Computed values

Crystal	Symmetry	System	Functional	Remark	Result
free-standing (111) slab of polar orthorhombic (Pca21) Hf$_{0.5}$Zr$_{0.5}$O$_{2}$ with 5 cation layers	-	polar axis c, Hf and Zr in alternate planes, with 1 × (O replaced by 2 F) on each face per 45 Å² cell	r²SCAN+rVV10	the same calculation in HSE06 missed its lab check; the k-mesh can miss a band edge	bulk-referenced ionization potential of the positively polarized surface 7.43 eV; ionisation potential from the bulk valence band maximum at the negatively polarised face 8.92 eV
clean Si(100)-p(2×2) surface with asymmetric dimers	-	C atom (bonded to H and 2 C) of intact adsorbed hexafluoroacetylacetone (enol), coverage 0.85 per nm²	PBEsol ΔSCF on r²SCAN+rVV10 geometries	its lab check passed, but had no case like this; less sure, as electrons probably drifted into a level that the hole pulls down	C 1s BE (vs. E$_{vac}$ of the adsorbate-free surface, one-point calibration to experiment) 289.71 eV
abstraction reaction MoO$_{2}$I$_{2}$ + H → MoO$_{2}$I + HI in the gas phase	-	-	transition-state theory with Eckart tunneling on PBE0-D3(BJ)//ωB97X-D3(BJ)	not checked against measurements; in ωB97M-V at 300 °C it's limited by collisions, so only an upper bound; part of the path wasn't followed, so the barrier may be higher; a far lower saddle may exist; overstated, as the saddle lies below the reactants	log10 rate constant (cm3 molecule-1 s-1, 100 °C, high-P limit) -8.7; log10 rate constant (cm3 molecule-1 s-1, 200 °C, high-P limit) -8.6; log10 rate constant (cm3 molecule-1 s-1, 300 °C, high-P limit) -8.6; log10 rate constant (cm3 molecule-1 s-1, 400 °C, high-P limit) -8.5
gaseous BiF4	-	name: bismuth tetrafluoride	ωB97X-D3(BJ)	-	distance from the bismuth centre to a ligand fluorine atom 2.017 Å; min ∠F-Bi-F 108 °; widest angle at bismuth between two Bi–F bonds 111 °
amorphous phase of In-Ga-Zn-O with 3:1:1 cation stoichiometry	-	O atom (bonded to 1 In, 1 Ga and 1 Zn; 2.44 Å from the defect) at an O vacancy (charge +2; the missing O was bonded to 2 In, 1 Ga and 1 Zn; nearest metals Zn at 2.1 Å, In at 2.4 Å, Ga at 2.5 Å, In at 2.7 Å and Zn at 3.3 Å)	LAK on r²SCAN geometries	such values missed their lab check; a learned potential made the glass; includes a lasting rearrangement of the glass	¹⁷O NMR quadrupolar coupling parameter C_Q 4.35 MHz
amorphous Si3N4 with 4.3 NH2 and 4.3 NH per nm², carrying the product of Mo(C6H6)2 → Mo(C6H6)* + C6H6	-	reaction Mo(C6H6)* + H2 → MoH(C6H6)* + H* (with that H on an atom that held the fragment, with further changes of bonds), 1.16 nm² cell, gas at 10 Pa	transition-state theory on ωB97M-V//r²SCAN+rVV10	not checked against measurements; a lower path may exist; includes a rearrangement of the surface; its edge-sharing tetrahedra may be unusually reactive; one patch of a glass that a learned potential made; other bonds change too; the adsorbed molecule has a nearly broken bond; the precursor's own reaction is doubtful; the product can fall back, so it assumes a further step that takes 1 s; the slab has a lower form	log10 of net reaction events per site per second at 150 °C, disregarding competing reactions -16.5; log10 of net reaction events per site per second at 250 °C, disregarding competing reactions -13.5; log10 of net reaction events per site per second at 350 °C, disregarding competing reactions -13.0; log10 of net reaction events per site per second at 450 °C, disregarding competing reactions -12.7
substitutional Cl on one S site with an adjacent S vacancy on the opposite side of free-standing monolayer 2H-MoS$_{2}$	-	-	rev-vdW-DF2	a lower bound, as the guest's own compounds aren't counted; not checked against measurements	neutral dopant formation energy in Mo-rich conditions with Cl$_{2}$(g) as the Cl reference 0.73 eV; neutral dopant formation energy in S-rich conditions with Cl$_{2}$(g) as the Cl reference 3.40 eV
scandium–barium neutral-atom pair in isolation	-	lowest electronic state found	scalar-relativistic r²SCAN	-	E(next) − E(lowest) for the electron configurations found at R = 2.2 Å 0.03 eV; E(next) − E(lowest) for the electron configurations found at R = 2.4 Å 0.19 eV; E(next) − E(lowest) for the electron configurations found at R = 2.6 Å 0.28 eV
perovskite-phase KTaO$_{3}$	-	(001) film at +3% biaxial strain, space group Amm2	GGA-PBEsol	not checked against measurements	lowest zone-center optical phonon frequency of the 20-atom cell without LO-TO splitting 86 cm^-1; highest Γ-point optical phonon frequency (20-atom cell, without LO-TO splitting) 893 cm^-1
amorphous indium gallium oxide with an atomic In:Ga ratio of 2:1	-	O atom (bonded to 4 In; 2.64 Å from the defect) at interstitial H (charge -1; as H on metal; nearest metals In at 1.9 Å, In at 1.9 Å, In at 2.8 Å, In at 3.0 Å and In at 3.3 Å)	HSE06 on r²SCAN geometries	such values missed their lab check; a learned potential made the glass; usually not the lowest form at this charge; includes a lasting rearrangement of the glass	¹⁷O NMR quadrupolar coupling parameter C_Q 2.60 MHz
am-Al$_{2}$O$_{3}$ with a surface OH concentration of 7.2 per nm²	-	Cl atom (bonded to Ti; one of 4 alike) of intact adsorbed TiCl4, coverage 0.90 per nm²	r²SCAN ΔSCF on r²SCAN+rVV10 geometries	its lab check passed, but had no case like this; one small patch, and a learned potential made the glass; the surface is metastable, as it has a lower form	Cl 2p3/2 BE (vs. E$_{vac}$ of the adsorbate-free surface, one-point calibration to experiment) 203.62 eV
the reaction MoH2Cp2* → MoH2(Cp)* + (Cp)* on Mo(110) precovered with 11.4 H per nm²	-	1.75 nm² cell	RPBE//rev-vdW-DF2	the clean surface was searched harder than the layer; the clean surface's value is doubtful; the top lies below the separated reactants or products	E$_{TS}$(covered) − E$_{TS}$(clean), both relative to the gas phase 1.11 eV
the aqueous cleavage of the Si-N bond of Si(NH2)3-N(SiH3)2 (a cluster model of silicon nitride) by water (helped by H3PO4)	-	3 further explicit waters, etchant at 1 mol/L, an alternative to the lowest path found, associative path	ωB97M-V/C-PCM//B3LYP-D4	this method missed its lab check; ωB97M-V's Si-N barriers are far below those from measured etch rates	largest free energy barrier at 25 °C measured from the reactants or any preceding minimum 101.2 kJ mol⁻¹
gaseous OsF4	-	name: osmium tetrafluoride	CCSD(T)//ωB97X-D3(BJ)	not checked against measurements; a large triples correction; a ground state's spin is unsure	vertical ionization energy 11.66 eV
gaseous MnCp(OH)⁻	-	quintet, anion of: (cyclopentadienyl)(hydroxo)manganese	r²SCAN-D4//ωB97X-D3(BJ)	-	septet electronic energy relative to the quintet 0.21 eV
bare CoSi2(111), ending in a Si-Co-Si trilayer	-	surface Si atom (bonded to 3 Co and 2 Si, and to C of the adsorbate; level with the adsorbate-free surface's top heavy atom) beside intact adsorbed W(CO)6, coverage 0.91 per nm²	r²SCAN+rVV10	partly dissociated, with a bond stretched by over 18%; at best metastable, as a reacted form is lower	minimum bond distance r$_{min}$(Si–Co) 2.29 Å; maximum Si–Co bond length 2.42 Å; lower end of the Si–Si bond-length range 2.56 Å; maximum Si–Si bond length 2.57 Å; Si–C bond length to the adsorbate 1.97 Å
gaseous MgEtCl	-	name: chloro(ethyl)magnesium	ωB97M-V//ωB97X-D3(BJ)	not checked against measurements	vertical ionization energy 9.28 eV; adiabatic IE 8.55 eV; adiabatic electron affinity 0.43 eV; anion vertical detachment energy 0.99 eV
amorphous phase of In-Ga-Zn-O with 3:1:2 cation stoichiometry	-	O atom (bonded to 1 In, 1 Ga and 2 Zn at 1.91 to 2.13 Å), defect-free, quenched sample 2	r²SCAN with semicore states	such values missed their lab check; a learned potential made the glass	¹⁷O NMR quadrupolar coupling parameter C_Q -2.11 MHz
the aqueous reaction NH2OH + Ge(OH)2(SiH3)2 → Ge(OH)2(ONH2)(SiH3) + SiH4	-	undissociated molecules at 1 mol/L in pure water, no explicit solvent	LC-ωPBE-D3(BJ)/SMD//B3LYP-D4	checked against only a few measurements	reaction Gibbs energy Δ$_{r}$G at 25 °C -25.1 kJ mol⁻¹
cubic strontium titanate	Pm$\bar{3}$m, no. 221	Na-on-Sr substitution (NaSr), in the growth that favours it most, with chemical potentials relative to the elements of -2.38 eV for Na and -5.94 eV for Sr	r²SCAN with HSE06 band edges	not checked against measurements	formation energy in the +1 charge state with the Fermi level at the valence band maximum 1.05 eV; formation energy in the -1 charge state with the Fermi level at the valence band maximum 1.97 eV; midgap formation energy 0.30 eV
YAG (Y3Al5O12)	Ia-3d	W on Y's site	DD-RSH-CAM	the carriers may be the host's own; a charge may not be stable	lowest charge state that is stable -1 e
amorphous phase of In-Ga-Zn-O with 4:1:1 cation stoichiometry	-	In atom (bonded to 6 O; 3.80 Å from the defect) at an O vacancy (charge 0; the missing O was bonded to 2 In and 2 Ga; nearest metals Ga at 1.5 Å, Ga at 1.7 Å, In at 2.3 Å, In at 2.4 Å and Ga at 3.4 Å)	HSE06 on r²SCAN geometries	such values missed their lab check, which had only other elements; a learned potential made the glass; the structure isn't a minimum in HSE06	quadrupole coupling constant C_Q of ¹¹⁵In -219 MHz
amorphous Ga2O3	-	O atom (bonded to 3 Ga; 3.72 Å from the defect) at an O vacancy holding two H (charge +2; as one H on metal and a hydroxyl; the missing O was bonded to 3 Ga; nearest metals Ga at 1.8 Å, Ga at 1.9 Å, Ga at 2.2 Å, Ga at 2.8 Å and Ga at 2.9 Å)	HSE06 on r²SCAN geometries	such values missed their lab check; a learned potential made the glass	¹⁷O NMR quadrupolar coupling parameter C_Q 5.02 MHz
substrate-free HfO$_{2}$ film 5 cation layers thick, cut parallel to the (111) plane of the monoclinic P21/c crystal	-	with 1 H2O taken up on each face per 49 Å² cell	r²SCAN on r²SCAN+rVV10 geometries	the same calculation in r2SCAN+rVV10 missed its lab check	surface energy (mean of both faces, relative to the crystal and free H2O at 0 K) 0.91 J m⁻²; adsorption energy per H$_{2}$O relative to the bare film (negative if favorable) -1.754 eV